Calculated properties

r²SCAN run on LiSrAs (space group P-6m2) finished: theoretical density = 3.93 g/cm³, E_hull (compound itself excluded from the hull) = 30 meV atom⁻¹, cohesive energy (E_coh) = 3.26 eV atom⁻¹
PBE run on cubic LiVFeSi (space group F-43m, no. 216) finished: theoretical density = 5.30 g/cm³, E_hull (compound itself excluded from the hull) = -9 meV atom⁻¹, cohesive energy (E_coh) = 4.54 eV atom⁻¹
r2SCAN+rVV10 run on orthorhombic In2Te2Se (space group Imm2, no. 44) finished: theoretical density = 5.54 g/cm³, E_hull (compound itself excluded from the hull) = 12 meV atom⁻¹, cohesive energy (E_coh) = 3.09 eV atom⁻¹
PBE run on monoclinic ordered Na0.25Li0.75Si (space group Cc, no. 9) finished: theoretical density = 1.91 g/cm³, E_hull (compound itself excluded from the hull) = 56 meV atom⁻¹, cohesive energy (E_coh) = 3.12 eV atom⁻¹, density of states at the Fermi energy = 0.024 per eV per atom
PBE run on rhombohedral Cs3Cr2I9 (space group R3m, no. 160) finished: theoretical density = 4.37 g/cm³, E_hull (compound itself excluded from the hull) = 11 meV atom⁻¹, cohesive energy (E_coh) = 2.51 eV atom⁻¹
r²SCAN run on TiFeOsGe (space group F-43m) finished: theoretical density = 11.61 g/cm³, E_hull (compound itself excluded from the hull) = 108 meV atom⁻¹, cohesive energy (E_coh) = 5.68 eV atom⁻¹
r²SCAN run on tetragonal EuAu2Al2 (space group P4/nmm, no. 129) finished: theoretical density = 9.69 g/cm³, cohesive energy (E_coh) = 3.98 eV atom⁻¹, density of states at the Fermi energy = 0.64 per eV per atom
r²SCAN run on tetragonal Ba2Pa2O7 (space group I4/mmm, no. 139) finished: theoretical density = 6.67 g/cm³, E_hull (compound itself excluded from the hull) = 111 meV atom⁻¹, cohesive energy (E_coh) = 6.89 eV atom⁻¹
r²SCAN run on rhombohedral Li2Si (space group R-3m, no. 166) finished: theoretical density = 1.38 g/cm³, E_hull (compound itself excluded from the hull) = 35 meV atom⁻¹, cohesive energy (E_coh) = 2.84 eV atom⁻¹, density of states at the Fermi energy = 0.17 per eV per atom [measured: Li2Si (C2/m): density = 1.364 g/cm³]
r²SCAN run on hexagonal LaRu3As2 (space group P6/mmm, no. 191) finished: theoretical density = 9.37 g/cm³, E_hull (compound itself excluded from the hull) = 158 meV atom⁻¹, cohesive energy (E_coh) = 5.33 eV atom⁻¹, density of states at the Fermi energy = 0.56 per eV per atom
r2SCAN+U run on KFeSb2O5 (space group C2) finished: theoretical density = 3.75 g/cm³, E_hull (compound itself excluded from the hull) = 67 meV atom⁻¹
r²SCAN run on K2Na4Te3 (space group I4/mmm) finished: theoretical density = 2.99 g/cm³, E_hull (compound itself excluded from the hull) = 8 meV atom⁻¹, cohesive energy (E_coh) = 2.60 eV atom⁻¹